First-principles data

At the r2SCAN+D4 level, 1T-NbTe2 in P-3m1 (no spin) shows a D_calc of 7.01 g/cm^3 and a total density of states (TDOS) at EF of 0.663 per eV per atom. As measured, NbTe2 (C2/m) has a density of 7.6 g/cm³. At the DFT (r2SCAN) level, orthorhombic Ca3AlAs3 in Pnma, orthorhombic shows a D_calc of 3.60 g/cm^3, a decomposition energy (negative if stable) of -32 meV/atom and a cohesive energy of 3.91 eV atom⁻¹.